First-principles data

1. orthorhombic HgGa₂As₂ (space group Cmmm): PET-OMat-S (machine-learned potential) formation energy from the elements 0.10 eV per atom